According to PET-OMAD-S+D3(BJ) (machine-learned potential), a two-dimensional structure of SnSSe (2L, θ = 180°, S atop S) has a bilayer binding energy of 0.504 J/m².